Formula  Space group  Case  Functional  Result
Cr3N  P6322  -4.5% biaxial strain in the (0001) plane  DFT (PBEsol)  lowest ω_opt(Γ) (< 0 if imaginary) 148.2 1/cm
AuNaTe  F-43m  -  WC  calculated energy gap 0.00 eV
Sc3Ru2Si  P4/mmm  on the lattice of Sc3Ru2Ga  HSE06 hybrid DFT  DOS within ~0.2 eV of E_F 0.339 states/eV per atom
AlZn3  I4/mmm  -  HSE06 hybrid DFT  lowest ω_opt(Γ) (< 0 if imaginary) 109.5 1/cm
Ti2WTaC4  R3m  -  DFT (PBEsol)  DOS within ~0.2 eV of E_F 0.342 states/eV per atom; Voigt–Reuss–Hill shear modulus 210.2 GPa; E_Hill 515.4 GPa; single-crystal elastic constant C11 587.6 GPa; single-crystal elastic constant C12 158.3 GPa; single-crystal elastic constant C13 197.1 GPa
Al2Pt2Ir  P-3m1  -  sX-LDA  DOS within ~0.2 eV of E_F 0.141 states/eV per atom
FePdOTe  P4/nmm  uniaxially strained by -1.5% along [110], zero transverse strain  optB88-vdW+U  net magnetic moment μ 1.03 μ_B/atom
Sc2O  P63mc  -  DFT (PBEsol)  formation energy per atom -2.03 eV/atom